{"compound": "amorphous SiO2 with 4.1 OH/nm²", "system": "reaction O-H* + Ru(tmm)(CO)3 → O-Ru(CO)3(tmm·H)* (Ru(tmm)(CO)3 = tricarbonyl(trimethylenemethane)ruthenium) at a full inhibitor layer of 1,3-dimethylimidazol-2-ylidene (bound by IMe + H* → C5H9N2*; 0.7 per nm²), 1.45 nm² periodic slab, gas held at 10 Pa", "method": "transition-state theory on HSE06-D3(BJ)//r2SCAN+rVV10", "remark": "not checked against measurements; one patch of a glass that a learned potential made; the product can fall back, so it assumes a further step that takes 1 s; the slab has a lower form; with estimated vibrations", "log10 of the site-normalised net rate (s⁻¹) at 150 °C, parallel reactions not considered": -9.7, "log10 of the site-normalised net rate (s⁻¹) at 250 °C, parallel reactions not considered": -10.5, "log10 of the site-normalised net rate (s⁻¹) at 350 °C, parallel reactions not considered": -11.1}
{"compound": "amorphous Si3N4 with 4.3 NH2 and 4.3 NH per nm²", "system": "reaction N-H* + SiMe3(NHSiMe3) → N-SiMe3* + SiMe3(NH2) (SiMe3(NHSiMe3) = hexamethyldisilazane), 1.16 nm² cell, gas at 10 Pa", "method": "transition-state theory on rev-vdW-DF2//r2SCAN+rVV10", "remark": "this method missed its lab check on sticking probabilities; its edge-sharing tetrahedra may be unusually reactive; one patch of a glass that a learned potential made; the slab has a lower form", "log10 of the site-normalised net rate (s⁻¹) at 150 °C, parallel reactions not considered": -12.8, "log10 of the site-normalised net rate (s⁻¹) at 250 °C, parallel reactions not considered": -10.8, "log10 of the site-normalised net rate (s⁻¹) at 350 °C, parallel reactions not considered": -9.4, "log10 of the site-normalised net rate (s⁻¹) at 450 °C, parallel reactions not considered": -8.3}
{"compound": "aminated m-HfO2(001) (3.8 μ-NH2 and 3.8 μ-OH per nm²)", "system": "reaction SiMe3(NMe2) → SiMe3* + NMe2* (SiMe3(NMe2) = (dimethylamino)trimethylsilane), 1.06 nm² periodic slab, gas held at 10 Pa", "method": "transition-state theory on ωB97M-V//r2SCAN+rVV10", "remark": "r2SCAN+rVV10 missed its lab check on sticking probabilities; the product can fall back, so it assumes a further step that takes 1 s; the slab has a lower form; with estimated vibrations", "log10 of the site-normalised net rate (s⁻¹) at 150 °C, parallel reactions not considered": -15.2, "log10 of the site-normalised net rate (s⁻¹) at 250 °C, parallel reactions not considered": -15.3, "log10 of the site-normalised net rate (s⁻¹) at 350 °C, parallel reactions not considered": -15.3, "log10 of the site-normalised net rate (s⁻¹) at 450 °C, parallel reactions not considered": -15.3}
{"compound": "bare W(110) surface", "system": "reaction HfI4 → HfI3* + I* at a full inhibitor layer of acetylacetone (enol) (bound by Hacac → C5H7O2* + ½ H2; 2.7 per nm²), less one molecule per cell,, 1.48 nm² periodic slab, gas held at 10 Pa", "method": "transition-state theory on optB88-vdW//r2SCAN+rVV10", "remark": "not checked against measurements; the product can fall back, so it assumes a further step that takes 1 s; with estimated vibrations", "log10 of the site-normalised net rate (s⁻¹) at 150 °C, parallel reactions not considered": -4.7, "log10 of the site-normalised net rate (s⁻¹) at 250 °C, parallel reactions not considered": -3.6, "log10 of the site-normalised net rate (s⁻¹) at 350 °C, parallel reactions not considered": -2.9}
{"compound": "bare Ru(0001) surface", "system": "reaction RuO4 → RuO4* (between the inhibitors) at a full inhibitor layer of butanethiol (bound by BuSH → C4H9S* + ½ H2; 5.7 per nm²), 1.57 nm² periodic slab, gas held at 10 Pa", "method": "transition-state theory on optB88-vdW//r2SCAN+rVV10", "remark": "not checked against measurements; each molecule is taken to wait as the bound ion; from a constrained structure, not a true saddle; its electronic state is in doubt; the adsorbed precursor is ionized, so this holds only at about one per cell; the inhibitors move aside, over an unknown barrier; the top may be a constrained point on the way into the layer; with estimated vibrations", "log10 of the site-normalised net rate (s⁻¹) at 150 °C, parallel reactions not considered": -4.5, "log10 of the site-normalised net rate (s⁻¹) at 250 °C, parallel reactions not considered": -2.1, "log10 of the site-normalised net rate (s⁻¹) at 350 °C, parallel reactions not considered": -1.6}
{"compound": "amorphous Al2O3 with 7.2 OH/nm²", "system": "reaction MoF6 → MoF5* + F* at a full inhibitor layer of butylphosphonic acid (bound by BuPO3H2 + OH* → PC4H10O3* + H2O; 5.4 per nm²), less one molecule per cell,, 1.11 nm² periodic slab, gas held at 10 Pa", "method": "transition-state theory on rev-vdW-DF2//r2SCAN+rVV10", "remark": "not checked against measurements; a higher saddle may lie on the way; an unconfirmed saddle; one patch of a glass that a learned potential made; the product can fall back, so it assumes a further step that takes 1 s; the reference layer relaxed to a lower form; the slab has a lower form; with estimated vibrations", "log10 of the site-normalised net rate (s⁻¹) at 250 °C, parallel reactions not considered": -7.9, "log10 of the site-normalised net rate (s⁻¹) at 400 °C, parallel reactions not considered": -7.3, "log10 of the site-normalised net rate (s⁻¹) at 550 °C, parallel reactions not considered": -8.2}
{"compound": "bare Cu(111)", "system": "reaction Ru(dmbd)(CO)3 → Ru(dmbd)(CO)2* + CO* (Ru(dmbd)(CO)3 = tricarbonyl(2,3-dimethylbutadiene)ruthenium) at a full inhibitor layer of ethanol (bound by EtOH → C2H5O* + ½ H2; 4.7 per nm²), less one molecule per cell,, 1.48 nm² cell, gas at 10 Pa", "method": "transition-state theory on optB88-vdW//r2SCAN+rVV10", "remark": "not checked against measurements; an unconfirmed saddle; the inhibitors move aside, over an unknown barrier; the product can fall back, so it assumes a further step that takes 1 s; the top may be a constrained point on the way into the layer; with estimated vibrations", "log10 of the site-normalised net rate (s⁻¹) at 150 °C, parallel reactions not considered": -19.4, "log10 of the site-normalised net rate (s⁻¹) at 250 °C, parallel reactions not considered": -18.9, "log10 of the site-normalised net rate (s⁻¹) at 350 °C, parallel reactions not considered": -18.5}
{"compound": "TiN(100) (clean surface)", "system": "reaction Si(nPr)(OMe)3 → C6H15O3Si* + H* (by C-H scission, with the H going to the surface's N; Si(nPr)(OMe)3 = trimethoxy(propyl)silane), 1.16 nm² periodic slab, gas held at 10 Pa", "method": "transition-state theory on rev-vdW-DF2//r2SCAN+rVV10", "remark": "this method missed its lab check on sticking probabilities; crowded by its periodic images; the product can fall back, so it assumes a further step that takes 1 s; with estimated vibrations", "log10 of the site-normalised net rate (s⁻¹) at 150 °C, parallel reactions not considered": -13.1, "log10 of the site-normalised net rate (s⁻¹) at 250 °C, parallel reactions not considered": -10.9, "log10 of the site-normalised net rate (s⁻¹) at 350 °C, parallel reactions not considered": -11.7, "log10 of the site-normalised net rate (s⁻¹) at 450 °C, parallel reactions not considered": -12.3}